First-principles data

## Ba$_2$Au$_5$Ge$_3$ [#115], neutral missing Au atom (site 4 of 4), supercell size: 30 atoms, reference: pure elements
PBEsol results
E$_{form}$: 0.7 eV

## BaPd$_2$Al [#166], neutral Pd-on-Al antisite defect, supercell size: 52 atoms, reference: pure elements
MS0 results
remark: doubtful: it includes the strain energy of another functional's geometry
E$_{form}$: 1.1 eV

## AlB$_3$N$_3$As [#6], neutral missing N atom (site 1 of 3), supercell size: 32 atoms, reference: pure elements
HSE06 results
remark: doubtful: it includes the strain energy of another functional's geometry
E$_{form}$: 2.8 eV

## Hf$_3$Co$_4$Si$_4$ [#71], neutral missing Hf atom (6-fold site), supercell size: 33 atoms, reference: pure elements
PBEsol results
E$_{form}$: 3.8 eV

## Al$_7$P$_2$As$_5$ [#44], neutral missing P atom, supercell size: 28 atoms, reference: pure elements
PET-OMat-S+D3(BJ) (machine-learned potential) results
E$_{form}$: 3.9 eV

## Nb$_5$S$_2$ [#2], neutral native S interstitial, 28-atom supercell, S-rich conditions
MACE-MPA-0 (machine-learned potential) results
E$_{form}$: -0.3 eV

## Cd$_5$ZnSTe$_5$ [#156], neutral missing Cd atom (site 3 of 5), supercell size: 36 atoms, reference: pure elements
r2SCAN+D4 results
remark: doubtful: it includes the strain energy of another functional's geometry
E$_{form}$: 3.0 eV

## TaTe2H [R3m], neutral H vacancy, 28-atom cell, from the pure elements
r2SCAN+rVV10 results
remark: doubtful: it includes the strain energy of another functional's geometry
E$_{form}$: 0.6 eV

## Sn$_2$Ge$_5$Se$_3$Te$_4$ [#1], neutral Te-on-Sn antisite defect (next to 1 Se and 5 Te), supercell size: 28 atoms, reference: pure elements
mBEEF results
remark: doubtful: it includes the strain energy of another functional's geometry
E$_{form}$: 0.8 eV

## Ga7P4Sb3 [Cm], neutral Sb vacancy (site 2 of 3), 42-atom cell, from the pure elements
SCAN+rVV10 results
remark: doubtful: it includes the strain energy of another functional's geometry
E$_{form}$: 2.3 eV

## Rh$_2$NiInC [#123], neutral missing In atom, supercell size: 30 atoms, reference: pure elements
PBEsol results
E$_{form}$: 1.8 eV

## La$_2$Ir$_3$PtSn$_4$ [#115], neutral missing Sn atom (site 2 of 3), supercell size: 30 atoms, reference: pure elements
HSE06 results
remark: doubtful: it includes the strain energy of another functional's geometry
E$_{form}$: 3.1 eV

## V3Zn2N [P4132], neutral Zn vacancy, 24-atom cell, from the pure elements
BEEF-vdW results
E$_{form}$: 1.8 eV

## RbK2LaI6 [R3], neutral K vacancy (V_K) (site 2 of 2), 30-atom cell, from the pure elements
PET-OMat-S (machine-learned potential) results
E$_{form}$: 3.2 eV

## BaSnNb$_2$O$_8$ [#2], neutral missing O atom (site 2 of 3), supercell size: 36 atoms, reference: pure elements
PBEsol results
E$_{form}$: 5.6 eV

## MgY$_2$HfO$_6$ [#146], neutral missing Mg atom, supercell size: 40 atoms, reference: pure elements
PBEsol results
remark: doubtful: the cell isn't fully relaxed
E$_{form}$: 9.1 eV

## Ba$_2$GeNAs [#11], neutral interstitial H atom, supercell size: 40 atoms, reference: pure elements
rev-vdW-DF2 results
E$_{form}$: 0.2 eV

## ordered In$_{0.125}$Ga$_{0.25}$Al$_{0.625}$N [#156], neutral Ga-on-In antisite defect, supercell size: 64 atoms, reference: pure elements
AM05 results
remark: doubtful: it includes the strain energy of another functional's geometry
E$_{form}$: -1.9 eV

## AlSnS$_2$ [#166], neutral Al-on-Sn antisite defect, supercell size: 28 atoms, reference: pure elements
optB86b-vdW results
remark: doubtful: it includes the strain energy of another functional's geometry
E$_{form}$: 0.3 eV

## MnPt$_4$PdAs [#123], neutral native Pd interstitial, supercell size: 28 atoms, reference: pure elements
r2SCAN-L results
remark: doubtful: it includes the strain energy of another functional's geometry
E$_{form}$: 1.9 eV

## ordered AlP$_{0.8}$As$_{0.2}$ [#8], neutral missing Al atom (site 1 of 5), supercell size: 50 atoms, reference: pure elements
r2SCAN results
remark: doubtful: the run may have ended in a false, metastable or unconverged electronic or spin state
E$_{form}$: 5.1 eV

## ordered Sn$_{0.375}$Ge$_{0.625}$Se$_{0.125}$Te$_{0.875}$ [#1], neutral missing Sn atom (site 1 of 3), supercell size: 32 atoms, reference: pure elements
PBEsol results
remark: doubtful
E$_{form}$: 0.7 eV

## La$_2$Pt$_3$Zn$_4$In [#115], neutral In-on-Zn antisite defect (site 2 of 3), supercell size: 30 atoms, reference: pure elements
r2SCAN results
E$_{form}$: 0.1 eV

## K$_2$BaThS$_4$ [#10], neutral interstitial Kr atom, supercell size: 32 atoms, reference: pure elements
r2SCAN+rVV10 results
E$_{form}$: 2.0 eV

## RuRhAl$_{12}$ [#38], neutral Rh-on-Ru antisite defect, supercell size: 56 atoms, reference: pure elements
BEEF-vdW results
remark: doubtful: it includes the strain energy of another functional's geometry
E$_{form}$: 0.0 eV

## CaZr$_3$N$_4$ [#194], neutral missing Zr atom (site 2 of 2), supercell size: 48 atoms, reference: pure elements
r2SCAN results
E$_{form}$: 4.5 eV

## IrCuAl$_6$ [#123], neutral Al-on-Ir antisite defect, supercell size: 32 atoms, reference: pure elements
HSE06 results
remark: doubtful: it includes the strain energy of another functional's geometry
E$_{form}$: 2.0 eV

## Bi$_2$InO$_4$F [#12], neutral native O interstitial, supercell size: 24 atoms, reference: pure elements
r2SCAN results
E$_{form}$: 2.0 eV

## SrZrCu$_{10}$ [#47], neutral missing Cu atom (site 2 of 5), supercell size: 24 atoms, reference: pure elements
BEEF-vdW results
remark: doubtful: it includes the strain energy of another functional's geometry
E$_{form}$: 0.9 eV

## InGa$_3$Al$_3$N$_7$ [#160], neutral missing Ga atom (site 2 of 3), supercell size: 42 atoms, reference: pure elements
r2SCAN+rVV10 results
E$_{form}$: 7.4 eV

## Al$_2$SnTe [#122], neutral missing Sn atom, supercell size: 32 atoms, reference: pure elements
PET-OMat-S+D3(BJ) (machine-learned potential) results
E$_{form}$: 2.1 eV

## ZrS2Br2, neutral S vacancy (site 2 of 2) in a sheet, 30-atom cell, from the pure elements
SevenNet-l3i5+D3(BJ) (machine-learned potential) results
E$_{form}$: 0.6 eV